Crystal; Space group; Case; Functional; Result
Ni6MnO8; Cmmm; -; r²SCAN+U; "D_calc 6.14 g/cm³; formation energy with respect to competing phases 34 meV per atom"
cubic ZrRh; Pm-3m; -; r2SCAN; E_form -0.79 eV atom⁻¹
DyCuOSe; P4/nmm; -; r2SCAN; "D_calc 8.19 g/cm³; formation energy with respect to competing phases 9 meV per atom"
MnIr8; I4/mmm; -; r2SCAN; V/N 14.1 A^3/atom
AgCuZnGeTe4; I-4; (110) surface; RPBE; E_ad of H using RPBE 0.36 eV
tetragonal CuIn5Te8; P-42m; -; r²SCAN+rVV10; "D_calc 5.75 g/cm³; formation energy with respect to competing phases 7 meV per atom; E_coh 3.05 eV atom⁻¹"
tetragonal BaAu2Zn2; I4/mmm; (001) surface; r²SCAN+rVV10; WF 2.08 eV
Mo6Co7 mu phase; -; (01-12) surface; r2SCAN; WF 4.54 eV